Within DFT (r2SCAN), the (016) facet of NbPt (space group Pmmm, orthorhombic) is found to have a work function φ of 4.76 eV. The (001) facet of Sc₃RuC₄ (space group Immm, orthorhombic) was studied in DFT (r2SCAN), where its E_surf equals 1.90 J m-2.